Simulation summary

We ran r2SCAN+rVV10 on TaCl5 adsorbed on a full inhibitor layer of aniline (bound by aniline → C6H6N* + ½ H2; 2.0 per nm²), less one molecule per cell, on clean (110) facet of W (surface cell area 1.48 nm²) and found that its shortest adsorbate–surface Cl–W distance (Cl of the adsorbate, W of the surface) is 2.50 Å, its shortest adsorbate–surface Ta–W distance (Ta of the adsorbate, W of the surface) is 2.69 Å, its elevation of the precursor's Ta above the highest non-hydrogen atom of the undisturbed layer is -0.1 Å and its net Bader charge of the adsorbed molecule is -1.50 e.